Computed values

Calculations on the etch step F2(g) → F (on a further Ge and a further Ge) + F (on its neighbour Si), with the surface's Ge-Ge parted (the first reaction of F2 near the Ge-Si back bond of (*Si)2GeF2; once the site has reacted with 1 F2) on Si$_{0.5}$Ge$_{0.5}$(100)-2×1 capped with one F per dimer atom (at a site where one Ge atom starts bonded to F at 1.72, F at 1.77, Si at 2.39, Si at 2.40 Å, 1.22 nm² cell) with HSE06-D3(BJ)//r2SCAN+rVV10 (remark: not checked against measurements; one random arrangement of the alloy) yield an adsorption energy of the reactant in the initial state, negative when bound of -0.04 eV and a reaction energy with the separated reactants as the zero of energy of -5.03 eV.
With RPBE//r2SCAN+rVV10, we obtain for the reaction GeCl2(g) → GeCl2* (addition to dangling bonds; the Ge atom bridges the two sites) at two neighbouring rebonded atoms at a step's foot (bare Si and bare Si) on Si(001)-(2×1):H surface with SB steps of the rebonded type, bare only at the reaction site (4.73 nm² cell) (remark: not checked against measurements; one of the step's bonds has already formed) a ΔE$_{ads}$ before reaction (negative if bound) of -1.74 eV.